Computed values

Compound & Symmetry & Method & Hole effective mass (harmonic mean over directions) [m_0] \\
\hline
trigonal AgScS2 & P3m1 & LDA & 0.417 \\